Calculated properties

Task: estimate the WC result for rock-salt TiN (Fm-3m) (remark: without LO-TO splitting).
Answer: highest optical phonon frequency at Γ 533 1/cm

Q: What does revPBE give for tetragonal HfAu2 (I4/mmm, No. 139) (remark: without LO-TO splitting)?
A: The highest optical phonon frequency at Γ is 141 1/cm.